First-principles data

Calculations on the (Be<sub>Ga</sub> + V<sub>Ga</sub>) complex in wurtzite gallium nitride (charge -2, spin 1, about C1 symmetry, nucleus: Ga with 4 N at 1.92 to 1.99 Å, 3.74 Å from the atom with the most spin) with DD-PBE0 on HSE06 geometries yield a nuclear quadrupole coupling constant (NQCC) of gallium-69 of 20.6 MHz and a net unpaired spin inside the atomic Voronoi polyhedron of -0.005 electrons.

With DD-PBE0 on HSE06 geometries, we obtain for the (V<sub>O</sub> + V<sub>O</sub>) complex in monoclinic gallium(III) oxide (charge +1, spin 1/2, on the O site with 3 Ga at a mean 1.91 Å and the O site with 3 Ga at a mean 1.87 Å, about C1 symmetry, nucleus: Ga with 5 O at 1.90 to 2.03 Å, 3.57 Å from the atom with the most spin) (remark: this charge is never the stable one) a nuclear quadrupole coupling constant (NQCC) of gallium-69 of 30.2 MHz and a net unpaired spin inside the atomic Voronoi polyhedron of 0.094 electrons.